{"compound": "β-Ga2O3", "system": "Na dopant on a Ga site (Na_Ga), oct. Ga site, charge state 0", "method": "HSE06 hybrid DFT", "shortest Na–O interatomic distance [Å]": 2.05, "Na–O distance to the 2nd nearest O atom [Å]": 2.12, "distance between Na and its 3rd closest O neighbor [Å]": 2.15, "Na–O distance (4th nearest O atom) [Å]": 2.24, "Na–O distance (5th nearest O atom) [Å]": 2.26, "Na–O distance (6th nearest O atom) [Å]": 2.30}